First-principles data

AFQMC on cohesion (against r²SCAN) gives rubidium germanium iodide (space group Pm3̄m) a change in cohesive energy on going from DFT to auxiliary-field QMC of 0.06 eV atom⁻¹.

r2SCAN predicts that the (111) surface of NaFe2GeN (space group Cmcm) has a specific surface energy of 1.1 J m⁻².

r²SCAN+U predicts that Gd₃CuO₆ (space group Cmc2₁) (remark: the magnetic order is undecided) has a total magnetic moment per atom of 1.9 μ_B/atom.

r2SCAN gives ThBN (space group Cmcm) a shear modulus of elasticity of 123 GPa and a Young's modulus of 305 GPa.